{"compound": "F-43m BAs(110) on I-42d ZnSnAs2(110)", "method": "r²SCAN+rVV10 with HSE06 band edges", "band offset VBM(film) − VBM(substrate) [eV]": 0.32, "band offset CBM(film) − CBM(substrate) [eV]": 1.43}
{"compound": "tetragonal ZnGeP2 (110)/cubic TbNiSb (110) heterojunction", "method": "r²SCAN+rVV10 with HSE06 band edges", "remark": "4f levels left out", "band offset VBM(film) − VBM(substrate) [eV]": -0.50, "band offset CBM(film) − CBM(substrate) [eV]": 0.92}
{"compound": "monoclinic Ga2O3 (100)/tetragonal SnO2 (101) heterojunction", "method": "r²SCAN+rVV10 with HSE06 band edges", "band offset VBM(film) − VBM(substrate) [eV]": 0.09, "band offset CBM(film) − CBM(substrate) [eV]": 1.41}
{"compound": "I-42m Ag2BaGeS4(001) on P42/mnm MgTa2O6(100)", "method": "r²SCAN+rVV10 with HSE06 band edges", "band offset VBM(film) − VBM(substrate) [eV]": 2.57, "band offset CBM(film) − CBM(substrate) [eV]": -0.25}
{"compound": "tetragonal ZnSnAs2 (110)/tetragonal AlInAs2 (112) [zincblende (110)] heterojunction, coincidence cell 2", "method": "r²SCAN+rVV10", "remark": "not checked against measurements", "band offset VBM(film) − VBM(substrate) [eV]": 0.28, "band offset CBM(film) − CBM(substrate) [eV]": -0.57}
{"compound": "chalcopyrite CuAlTe2 (001)/cubic CuI (100) heterojunction, coincidence cell 2", "method": "r²SCAN+rVV10 with HSE06 band edges", "remark": "not checked against measurements", "band offset VBM(film) − VBM(substrate) [eV]": 0.01, "band offset CBM(film) − CBM(substrate) [eV]": -0.44}
{"compound": "α-CaF2 (111)/cubic ScN (100) heterojunction", "method": "r²SCAN+rVV10 with HSE06 band edges", "band offset VBM(film) − VBM(substrate) [eV]": -6.04, "band offset CBM(film) − CBM(substrate) [eV]": 2.53}
{"compound": "cubic Ca3BiN (110)/cubic SiC2N4 (110) heterojunction", "method": "r²SCAN+rVV10 with HSE06 band edges", "band offset VBM(film) − VBM(substrate) [eV]": 2.84, "band offset CBM(film) − CBM(substrate) [eV]": -2.02}